Simulation summary

## gallium nitride, N–S defect pair (N_i–S_N), lowest-energy configuration for each charge state
r2SCAN results
remark: the pair may not be bound; not checked against measurements
lowest principal value of the elastic dipole (positive if it expands the crystal) (charge +1, Fermi level at the valence band top): 20.5 eV
middle principal value of the elastic dipole (positive if it expands the crystal) (charge +1, Fermi level at the valence band top): 23.5 eV
highest principal value of the elastic dipole (positive if it expands the crystal) (charge +1, Fermi level at the valence band top): 33.8 eV

## bixbyite In2O3 (space group Ia-3), interstitial Si, charge +4, no free-carrier scattering, 1e20 defects/cm³
r²SCAN + T-matrix and Boltzmann transport results
remark: this method missed its lab check on dopants that give free carriers; the defect's scattering is probably a little low
lattice thermal conductivity at 200 K: 12.1 W/(m K)
lattice thermal conductivity at 400 K: 6.83 W/(m K)
lattice thermal conductivity at 600 K: 5.01 W/(m K)

## 2×1-reconstructed Si(001), otherwise H-terminated, reaction BH2* + H* → BH* + H2(g) (elimination from an adsorbed fragment; the group's H leaves with the other site's H) at neighbouring atoms of two dimers in one row (Si-BH2 and Si-H), 2.36 nm² simulation cell
RPBE//r²SCAN+rVV10 results
remark: not checked against measurements
reaction energy (to the separated products): 0.80 eV

## the first transition state in the aqueous cleavage of the Si-O bond of SiF-O at a corner of the cage Si4O6, whose other corners bear H (a cluster model of SiO2) by water (helped by H3PO4), 3 further explicit waters, etchant at 1 mol/L, associative path; at this point: Si-O forms
B3LYP-D4/C-PCM results
Si-O distance (bond to the leaving group): 1.645 Å
magnitude of the imaginary frequency: 79 cm-1
Si-O distance (forming bond): 2.529 Å
angle between the forming bond and the bond to the leaving group: 80 degrees

## monoclinic HfO2 (space group P21/c), Nb on Hf's site next to Sn on Hf's site, charge -2, spin 1/2, about C1 symmetry, nucleus: Nb with 7 O at 1.95 to 2.28 Å, part of the defect and with the most spin
PBEsol on HSE06 geometries results
remark: transition-metal guests' couplings missed their lab check; the orbital term is left out, and may be large
axial ⁹³Nb hyperfine coupling b (A∥ = a + 2b): -89.9 MHz

## wurtzite AlN (space group P63mc), Hf on Al's site next to a vacancy of Al, charge +1, spin 3/2, about Cs symmetry, nucleus: Al with 4 N at 1.87 to 1.88 Å, 1.88 Å from the atom with the most spin, mean of 2 alike
DD-PBE0 on HSE06 geometries results
remark: the ground state is unsure; the isotropic part lacks core polarization
isotropic ²⁷Al hyperfine coupling a: -9.67 MHz
axial ²⁷Al hyperfine coupling b (A∥ = a + 2b): 0.36 MHz

## In-Ga-O in the amorphous phase (In:Ga at. ratio 2:1), O atom (neighbours In at 2.19 Å (which has 6 O), In at 2.20 Å (5 O), In at 2.25 Å (6 O), In at 2.30 Å (6 O); 2.02 Å from the defect) at an O vacancy (charge +2; the missing O was bonded to 2 In and 2 Ga; nearest metals Ga at 2.3 Å, Ga at 2.3 Å, In at 2.4 Å, In at 2.4 Å and In at 3.6 Å), broadening width 1 eV, energies corrected to reproduce the experimental peak in ZnO
r²SCAN with a full core hole results
remark: such values missed their lab check; a learned potential made the glass
onset of the O K-edge absorption (where the cross-section reaches 0.25 Mb): 531.35 eV
centroid of the O K-edge absorption (over 528 to 548 eV): 537.92 eV
peak energy of the O K-edge absorption (1st of 2 peaks): 533.2 eV
peak energy of the O K-edge absorption (2nd of 2 peaks): 537.9 eV

## bare Ir(111) surface, surface Ir atom (bonded to 9 Ir, and to Ru of the adsorbate; level with the adsorbate-free surface's top heavy atom; one of 4 alike) beside the adsorbed product of the step Ru(EtCp)2 → Ru(EtCp)* + EtCp*, areal coverage of 0.98 per square nanometer
PBEsol ΔSCF on r²SCAN+rVV10 geometries results
remark: its lab check passed, but had no case like this; the product may have lower forms
core-level Ir 4f7/2 binding energy (from the Fermi level, calibrated to one measured line): 60.33 eV
core-level Ir 4f7/2 binding-energy shift (relative to the substrate's own line): -0.48 eV

## α-quartz GeO2 (space group P3121), interstitial Ga, in the lowest form on its migration path
HSE06 results
remark: a rival form or path lies close; not checked against measurements
lowest principal value of the elastic dipole (positive if it expands the crystal) (charge +3, Fermi level at the valence band top): -0.8 eV
middle principal value of the elastic dipole (positive if it expands the crystal) (charge +3, Fermi level at the valence band top): -0.8 eV
highest principal value of the elastic dipole (positive if it expands the crystal) (charge +3, Fermi level at the valence band top): 1.6 eV

## amorphous 1:3:6 indium-gallium-zinc oxide, Ga atom (bonded to 4 O at 1.82 to 1.95 Å), quenched, defect-free, sample ID 8
r2SCAN results
remark: such values missed their lab check; a learned potential made the glass
quadrupole coupling C_Q of ⁷¹Ga: 19.8 MHz
field-gradient asymmetry η: 0.89

## tungsten (space group Im-3m, #229), foreign Mn atom on the (110) crystal face, unreconstructed vicinal (5 4 -1) surface, steps along [1-11], terrace width 11.6 Å, one Mn per 8.2 Å of step length, Mn substituting for a step-edge W atom
RPBE on rescaled PBEsol geometries results
magnetic moment of Mn: 2.6 μB

## amorphous 1:3:2 indium-gallium-zinc oxide, O atom (bonded to 1 In and 2 Ga; 3.48 Å from the defect) at an O vacancy holding one H (charge +1; as H on metal; the missing O was bonded to 3 Ga; nearest metals Ga at 1.8 Å, Ga at 1.8 Å, Ga at 3.3 Å, Ga at 3.4 Å and Ga at 3.4 Å)
HSE06 on r²SCAN geometries results
remark: such values missed their lab check; a learned potential made the glass
quadrupole coupling C_Q of ¹⁷O: 5.40 MHz

## amorphous TiSi2O6, reaction Si-O + H2O → Si-OH + H-O of one molecule with one Si-O bond, at one 1.61 Å bond picked for a low transition state, with the attacked Si bonded to 4 O, and the leaving O to 1 Si and 2 Ti at angles of 111° and 138° to the bond
PBE0-D3(BJ) on r²SCAN+rVV10 geometries results
remark: barely checked against measurements; a learned potential made the glass; other bonds change too; probably about 0.2 eV too low, to judge by coupled cluster on molecules; the search is unsure in glasses with a metal; includes the molecule's move from another atom, where it may react more easily; the attacked bond doesn't fully break
activation barrier (from the molecule's lowest state beside the bond): 0.99 eV

## Si on Hf's site near the interface of HfO2 on Si(001), amorphous HfO2 side, 3.6 Å from Si/HfO2 interface 1 at the upper Si(001) face, site coordinated to 8 O
HSE06 results
remark: one site in one model; shallow levels aren't counted; includes a wider rearrangement of the stack
stable charge across the gap of Si: 0.00 e

## gaseous TaF4(OtBu), name: (tert-butoxo)tetrafluorotantalum
G0W0@ωB97X-D3(BJ)//ωB97X-D3(BJ) results
remark: not checked against measurements
binding energy of occupied level 13 (counted from the highest, with levels of like energy grouped): 16.6 eV
binding energy of occupied level 14 (counted from the highest, with levels of like energy grouped): 16.7 eV
binding energy of occupied level 15 (counted from the highest, with levels of like energy grouped): 16.7 eV
binding energy of occupied level 16 (counted from the highest, with levels of like energy grouped): 17.1 eV
binding energy of occupied level 17 (counted from the highest, with levels of like energy grouped): 17.2 eV
binding energy of occupied level 18 (counted from the highest, with levels of like energy grouped): 19.7 eV

## titanium (space group P6_3/mmc, #194), suspended 0.47 nm diameter [2-1-10]-oriented nanowire, longitudinal transport at 300 K, 3 atoms per period
PBEsol on rescaled r²SCAN geometries results
remark: not checked against measurements
ballistic conductance (Fermi level shifted by -0.2 eV): 1.83 G₀
ballistic conductance (Fermi level shifted by -0.1 eV): 2.57 G₀
ballistic conductance (Fermi level shifted by +0.1 eV): 3.32 G₀
ballistic conductance (Fermi level shifted by +0.2 eV): 2.45 G₀

## Mo(N(CH3)2)4 adsorbed on Mo(321) precovered with 16.2 B per nm², 1.67 nm² cell
rev-vdW-DF2 results
remark: this method missed its lab check on clean surfaces; includes a transfer of charge that depends on the cell, and is probably overstated; an adsorbed state may be short-lived; the clean surface was searched harder than the layer; it binds differently on the clean surface
change in adsorption energy from the clean surface (positive if weaker): 2.75 eV

## reaction Cu(Cp)* + O* → Cu(cyclo[CCHCHCHCH])* + OH* on Cu(111)
RPBE//rev-vdW-DF2 results
activation barrier from the separately adsorbed reactants: 1.48 eV

## ordered In0.125Al0.875N (space group Cm, #8), Pt replacing In, chemically ordered alloy
r2SCAN results
remark: the spin is unsure
unpaired electrons (charge +3): 0.0
unpaired electrons (charge +2): 1
unpaired electrons (charge 0): 3
unpaired electrons (charge -1): 2
unpaired electrons (charge -2): 1
unpaired electrons (charge -3): 0.0

## gaseous ZnFCl, name: chlorofluorozinc
binary-encounter-Bethe (BEB) theory on G0W0 levels//ωB97X-D3(BJ) results
remark: not checked against measurements
electron-impact ionization rate coefficient (Maxwellian electrons, kT = 2 eV): 7.2e-17 m³/s
electron-impact ionization rate coefficient (Maxwellian electrons, kT = 3 eV): 8.2e-16 m³/s
electron-impact ionization rate coefficient (Maxwellian electrons, kT = 5 eV): 6.7e-15 m³/s
electron-impact ionization rate coefficient (Maxwellian electrons, kT = 10 eV): 4.1e-14 m³/s

## gaseous Hf(NHMe)4, name: tetrakis(methylamido)hafnium
G0W0@ωB97X-D3(BJ)//ωB97X-D3(BJ) results
remark: not checked against measurements
binding energy of occupied level 13 (counted from the highest, with levels of like energy grouped): 26.1 eV
binding energy of occupied level 14 (counted from the highest, with levels of like energy grouped): 39.3 eV

## platinum (space group Fm-3m, #225), interstitial H at the dislocation whose line lies at 60° to its 1/2⟨110⟩ Burgers vector, dislocation with b = 1/2⟨110⟩ lying along ⟨110⟩ in the (111) slip plane, defect–image distance 8.3 Å along the line
PBEsol results
distance from H to its nearest atom (at the core): 1.79 Å
Löwdin charge of H (at the core): -0.11 e
distance of its best site from the core's centre: 2.1 Å
excess Voronoi volume of its best site in the clean core: 4.5 %

## 4H-SiC (space group P63mc), Al on Si's site next to interstitial C, in its lowest form at each charge
HSE06 results
remark: not checked against measurements
lowest principal value of the elastic dipole (positive if it expands the crystal) (charge +1, Fermi level at the valence band top): 14.2 eV
middle principal value of the elastic dipole (positive if it expands the crystal) (charge +1, Fermi level at the valence band top): 18.4 eV
highest principal value of the elastic dipole (positive if it expands the crystal) (charge +1, Fermi level at the valence band top): 27.9 eV

## gaseous AlCl2(hmds), name: (bis(trimethylsilyl)amido)dichloroaluminium
B2GP-PLYP-D3(BJ)//ωB97X-D3(BJ) results
remark: not checked against measurements
adiabatic ionization energy: 8.54 eV
adiabatic electron affinity: 0.82 eV
anion vertical detachment energy: 2.26 eV

## AlN:Sr,Zr (12.5 and 12.5 cat%, respectively), layered hexagonal structure with the layers fixed flat, fully relaxed, single Al36Sr6Zr6N48 SQS
r²SCAN+rVV10 results
effective coordination number of N: 4.0
mean bond length of N: 1.993 Å

## near-interface O vacancy in GeO2/Ge(111), 3.6 Å from interface 1 in a-GeO2, coordinated by 2 Ge
r2SCAN results
remark: one site in one model; the same calculation in HSE06 missed its lab check
effective correlation energy U (charge -1): -0.31 eV

## shorted metal-ferroelectric-metal structure of Pca2_1 ZrO2(001) with Au(111) as top and bottom electrodes, 8 cation monolayers, single-domain state, abrupt contacts to face-centred cubic Au strained onto the film, P defined relative to centrosymmetric cubic fluorite
LDA on r²SCAN+rVV10 geometries results
remark: not checked against measurements; an electrode reconstructed
out-of-plane electric field in the film (negative if it opposes the polarization): 0.9 MV/cm

## exchange reaction RuHF4(g) + SiH4(g) → RuH2F3(g) + SiH3F(g)
PW6B95-D3(BJ)//ωB97X-D3(BJ) results
remark: not checked against measurements
activation enthalpy at 298 K (from separated reactants, quartet path): 36.1 kJ/mol

## amorphous 2:1:3 indium-gallium-zinc oxide, Zn atom (bonded to 4 O; 3.10 Å from the defect) at an O vacancy holding one H (charge -1; as H on metal; the missing O was bonded to 3 In and 1 Zn; nearest metals In at 2.0 Å, Zn at 2.4 Å, In at 2.4 Å, In at 2.5 Å and Zn at 2.9 Å)
HSE06 on r²SCAN geometries results
remark: such values missed their lab check; a learned potential made the glass; metals trap two of the electrons, and in HSE06 such forms are almost never as stable as charge +1; includes a lasting rearrangement of the glass
quadrupole coupling C_Q of ⁶⁷Zn: 31.5 MHz

## In-Ga-O in the amorphous phase (In:Ga at. ratio 1:5), Ga atom (neighbours O at 1.81, 1.84, 1.85 and 1.87 Å; nearest metal Ga at 3.01 Å; 4.33 Å from the defect) at an O vacancy with one H 2.8 Å away (charge 0; as H on metal; the missing O was bonded to 1 In and 2 Ga; the metals nearest to the vacant site are Ga at 2.1 Å, In at 2.2 Å, Ga at 2.6 Å, In at 2.8 Å and Ga at 3.2 Å)
r2SCAN results
remark: not checked against measurements; a learned potential made the glass; this method's Ga and In couplings were 30 to 70% too small in two measured radicals; the isotropic part lacks core polarization; this form is never the stable one in HSE06
isotropic ⁶⁹Ga hyperfine coupling: 59.7 MHz
principal ⁶⁹Ga hyperfine value (smallest in size): 57.6 MHz
principal ⁶⁹Ga hyperfine value (middle in size): 57.9 MHz
principal ⁶⁹Ga hyperfine value (largest in size): 63.6 MHz

## the gas-phase ligand exchange Sc(Me-amd)Cp2 + AlCl3 → Sc(Me-amd)CpCl + AlCpCl2, Me-amd: N,N'-dimethylacetamidinate
PBE0-D3(BJ)//ωB97X-D3(BJ) results
remark: not checked against measurements
reaction enthalpy at 298 K: 14.2 kJ/mol

## clean gold (111) surface, ordered monolayer of the sulfonic acid C8H18O3S (R-SO3H → RSO3* + ½ H2, R = octyl), 4.58 molecules/nm², 1 per cell
optB88-vdW on rev-vdW-DF2 geometries results
remark: not checked against measurements; without the herringbone reconstruction
reaction energy per molecule (from the uncoated surface and the gas, negative if favourable): -1.12 eV